| compound | symmetry | system | method | remark | result |
|---|---|---|---|---|---|
| ordered Hf$_{0.5}$Ti$_{0.5}$Si$_{2}$ | Amm2 | (010) surface plane, thickness t = 7.2 Å | PBE | - | density of states within about 0.2 eV of the Fermi energy 0.717 states/eV per atom |
| palladium | - | (111)-oriented film, t ≈ 9 Å, outermost Pd atoms replaced with Ag | PBE | - | density of states within about 0.2 eV of the Fermi energy 0.745 states/eV per atom |
| Mn$_{3}$Sn | P6$_{3}$/mmc | - | r2SCAN | doubtful | density of states within about 0.2 eV of the Fermi energy 0.924 states/eV per atom; spin polarisation near the Fermi level -16.71 % |
| RuAsN | Pmn2$_{1}$ | (100) surface plane, thickness t = 7.1 Å | r2SCAN | - | density of states within about 0.2 eV of the Fermi energy 0.481 states/eV per atom |
| RuCuAl$_{4}$ | R-3m | (11-20) surface plane, thickness t = 8.2 Å | revPBE | - | density of states within about 0.2 eV of the Fermi energy 0.474 states/eV per atom |
| Ag$_{2}$GaSn | P-6m2 | - | PBE | - | density of states within about 0.2 eV of the Fermi energy 0.379 states/eV per atom |
| TaW2Mo | C2/c | - | PBEsol | doubtful | density of states within about 0.2 eV of the Fermi energy 0.401 states/eV per atom |
| ordered W$_{0.75}$Mo$_{0.25}$ | Cmmm | - | PBEsol | - | density of states within about 0.2 eV of the Fermi energy 0.496 states/eV per atom |
| alpha-silver difluoride | Pbca | isolated sheet, 2L | r2SCAN+D3(BJ) | - | density of states within about 0.2 eV of the Fermi energy 0.604 states/eV per atom |
| ordered Hf$_{0.25}$Zr$_{0.75}$N | P-6m2 | (11-20) surface plane, thickness t = 6.3 Å | PBEsol | - | density of states within about 0.2 eV of the Fermi energy 0.628 states/eV per atom |
| YTiGe | P4/nmm | - | PBE | - | density of states within about 0.2 eV of the Fermi energy 1.058 states/eV per atom |
| PdAl$_{2}$ | Fm-3m | (311) surface plane, thickness t = 8.9 Å | LDA | - | density of states within about 0.2 eV of the Fermi energy 0.487 states/eV per atom |
| B19 MoIr | Pmma | (001) surface, 14.4 Å film | vdW-DF-cx | - | density of states within about 0.2 eV of the Fermi energy 0.850 states/eV per atom |
| Ta$_{2}$TiC$_{3}$ | Immm | - | LDA | - | density of states within about 0.2 eV of the Fermi energy 0.314 states/eV per atom |
| Zr$_{2}$CN | R-3m | - | PBEsol | - | density of states within about 0.2 eV of the Fermi energy 0.252 states/eV per atom; mean magnitude of the group velocity on the Fermi surface 8.175 10⁵ m/s |
| L10 NiPt | P4/mmm | (110) surface plane, thickness t = 3.8 Å | PBEsol | - | density of states within about 0.2 eV of the Fermi energy 1.586 states/eV per atom; spin polarisation near the Fermi level -48.36 %; maximum site-projected spin moment 0.796 Bohr magnetons |
| Si$_{2}$CGe | R3m | (11-20) surface plane, thickness t = 6.8 Å | PBEsol | - | density of states within about 0.2 eV of the Fermi energy 0.300 states/eV per atom |
| Pt$_{3}$Au | Pm-3m | (111) surface plane, thickness t = 11.6 Å | PBE | doubtful | density of states within about 0.2 eV of the Fermi energy 1.076 states/eV per atom |
| rocksalt niobium monocarbide | - | (110) surface plane, thickness t = 12.6 Å | RPBE | - | density of states within about 0.2 eV of the Fermi energy 0.442 states/eV per atom |
| MgCuAl$_{2}$ | - | (001)-oriented film, ca. 7 Å thick | PBEsol | - | density of states within about 0.2 eV of the Fermi energy 0.473 states/eV per atom |
| Ti5Nb | Cm | (010) surface, 8.5 Å film | r2SCAN | - | density of states within about 0.2 eV of the Fermi energy 1.127 states/eV per atom |
| HfSeTe | P3m1 | - | rev-vdW-DF2 | - | density of states within about 0.2 eV of the Fermi energy 0.211 states/eV per atom |
| B2 ruthenium aluminide | - | (110) surface plane, thickness t = 8.5 Å | r2SCAN | - | density of states within about 0.2 eV of the Fermi energy 0.818 states/eV per atom |
| Nb3MoS8 | Cm | sheet, 1 layer | rev-vdW-DF2 | - | density of states within about 0.2 eV of the Fermi energy 0.545 states/eV per atom |
| LiAg$_{2}$ | P-3m1 | (0001) surface plane, thickness t = 13.7 Å | r2SCAN | - | density of states within about 0.2 eV of the Fermi energy 0.283 states/eV per atom |
| titanium monoselenide | P6$_{3}$/mmc | (10-10) surface plane, thickness t = 5.8 Å | LDA | doubtful | density of states within about 0.2 eV of the Fermi energy 0.596 states/eV per atom |
| TaP$_{4}$ | C2/c | (001) surface plane, thickness t = 5.5 Å | PBEsol | - | density of states within about 0.2 eV of the Fermi energy 0.339 states/eV per atom |
| epsilon-Ag3Sn | Pmmn | (100) surface, 4.9 Å film | PBE | - | density of states within about 0.2 eV of the Fermi energy 0.531 states/eV per atom |
| germanium diselenide | P-3m1 | isolated sheet, 4L | r2SCAN | - | density of states within about 0.2 eV of the Fermi energy 0.163 states/eV per atom |
| α-bismuth | - | (11-20) surface plane, thickness t = 11.5 Å | LDA | doubtful | density of states within about 0.2 eV of the Fermi energy 0.139 states/eV per atom |
| beta-strontium disilicide | I4$_{1}$/amd | (110) surface plane, thickness t = 4.7 Å | PBEsol+D3 | - | density of states within about 0.2 eV of the Fermi energy 0.357 states/eV per atom |
| LiSc$_{2}$Ga$_{2}$ | P4/mbm | (100) surface plane, thickness t = 6.9 Å | MS2 | - | density of states within about 0.2 eV of the Fermi energy 1.122 states/eV per atom |